Computed values

| crystal | symmetry | functional | calculated SOC-corrected minimum direct gap [eV] |
|---|---|---|---|
| LaNbPt2Sn2 | Pmn21 | DFT-r2SCAN | 0.88 |
| CaAgScTe3 | Cmcm | r2SCAN+rVV10 | 0.54 |
| triclinic C12H28O4P2PtS4 | #2 | r2SCAN+rVV10 | 2.74 |
| KTlB2Br8 | R-3 | r2SCAN+rVV10 | 4.24 |
| rhombohedral Ba2BiBr | #166 | r2SCAN+rVV10 | 0.80 |
| orthorhombic BaSr3Pb2 | #26 | DFT-r2SCAN | 0.22 |
| TlHg2InCl4 | P1 | r2SCAN+rVV10 | 1.74 |
| monoclinic PbIBr2 | #12 | r2SCAN+rVV10 | 1.76 |